First-principles data

RPBE on rescaled rev-vdW-DF2 geometries predicts that atomic sulfur on Rh(110) (1.6 sulfur atoms per square nanometre, energetically most favourable site) (remark: the same calculation in rev-vdW-DF2 missed its lab check on pure metals) has an adsorption energy of S relative to H2S(g) − H2(g) (negative = exothermic) of -1.81 eV.

DD-r2SCAN gives B at the C position adjacent to Mg at the Si position in 4H-silicon carbide (on the quasi-cubic site of C and the quasi-cubic site of Si, net spin 1 μB at charge +2 and 2 μB at charge +1) (remark: it has rearranged away from the named sites; one charge is never the lowest (negative U); the same atoms are lower as another defect; from an extrapolated curve; such barriers missed their lab check, and real ones can be far lower) a classical thermal barrier for electron capture from the 1D configuration-coordinate model, starting charge state +2 of 1.21 eV and an Eb,p (classical, CC diagram, q = +1 before capture) of 0.98 eV.

rev-vdW-DF2 gives the SiHCl2 adsorbate on the Si termination of Mo3Si(110) with an existing CO adlayer (3.0 CO nm⁻²) (slab cell with a surface area of 1.35 nm²) a net QTAIM charge on the adsorbate of -0.40 e, a ΔΦ (after minus before adsorption) of 0.28 eV and a highest harmonic wavenumber of the adsorbate of 1427 cm⁻¹.

LAK on r2SCAN geometries gives an O vacancy (charge +1; the missing O was bonded to 2 Ga and 1 Zn; nearest metals Ga at 1.6 Å, Ga at 2.0 Å, Zn at 2.4 Å, Zn at 3.1 Å and Zn at 3.2 Å) in a-Ga-Zn-O (cation ratio Ga:Zn = 1:1) (remark: not checked against measurements; a learned potential made the glass; this form is never the stable one in HSE06) an overall ESR hyperfine broadening from In, Ga and H nuclei (standard deviation σ) of 69.6 mT, a second-moment width √M2 of the full In, Ga and H ESR hyperfine envelope omitting the nucleus with the largest share of M2 of 2.4 mT and an effective fraction of the ~160-atom cell over which the spin is delocalised (participation ratio) of 0.042.

r2SCAN predicts that Y at the Al position adjacent to a N interstitial in 2H-aluminum nitride (C1 geometry, q = +2) has a d(N–N) at the defect of 1.202 Å and a total spin magnetic moment of 1 μ_B.

binary-encounter-Bethe (BEB) theory on G0W0 levels//ωB97X-D3(BJ) predicts that gaseous RuHCl3 (name: trichlorohydridoruthenium) (remark: not checked against measurements; a ground state's spin is unsure) has a total EI cross section (70 eV) of 16.0 Å², a total EI cross section (100 eV) of 15.5 Å², a total EI cross section (200 eV) of 12.2 Å², a total EI cross section (500 eV) of 7.12 Å² and a total EI cross section (1000 eV) of 4.30 Å².

transition-state theory with Eckart tunneling on r2SCAN-D4//ωB97X-D3(BJ) gives the gas-phase conversion of SiHCl(CH3)2 to SiH2ClCH3 via protonolysis by H2 with release of CH4 (remark: the same calculation in ωB97M-V missed its lab check on rates) a log10 of the bimolecular rate constant in cm³/(molecule·s) at 100 °C (high-pressure limit) of -48.8, a log10 of the bimolecular rate constant in cm³/(molecule·s) at 200 °C (high-pressure limit) of -41.2, a log10 of the bimolecular rate constant in cm³/(molecule·s) at 300 °C (high-pressure limit) of -36.2 and a log10 of the bimolecular rate constant in cm³/(molecule·s) at 400 °C (high-pressure limit) of -32.6.

RPBE ΔSCF on r2SCAN+rVV10 geometries predicts that a surface Ti atom (bonded to 5 N, and to Cl of the adsorbate; level with the adsorbate-free surface's top heavy atom; one of 4 alike) beside the adsorbed product of the step TaCl5 → TaCl4* + Cl* on bare, unpassivated (100) TiN (surface coverage 0.86 nm⁻²) (remark: its lab check passed, but had no case like this; its calibration, in a metal, may not carry over; the product may have lower forms) has a Ti 2p3/2 binding energy (referenced to the Fermi level, calibrated to one measured line) of 454.82 eV.